Calculated properties

α-In2Se3-type monolayer of In2S3 at the transition state of uniform reversal with its dipole like the polar form's, the polar form is taken with its fourfold metal below and sixfold above, in an applied vertical field D/ε0, positive upward, atoms held fixed
functional: r²SCAN+rVV10
remark: not checked against measurements
energy relative to the polar phase under an electric field of 2 V/nm: 19.42 meV per 5-atom cell